DFT results

Crystal & System & Theory & Remark & per-bond log10 TST rate (rate in s⁻¹) for 1 M etchant at T = 80 °C \\
\hline
oxidation of the germanium model compound GeH(GeH$_3$)$_2$–GeH$_3$ at its Ge–Ge bond by the HO$_2$⁻ anion in water & +3 explicit H2O, 1 M etchant, 1-step oxidation & r2SCAN-D4/SMD//B3LYP-D4 & this method missed its lab check; the change with temperature is unreliable; ωB97M-V's barriers for Ge and SiGe are far above those from measured etch rates & -0.5 \\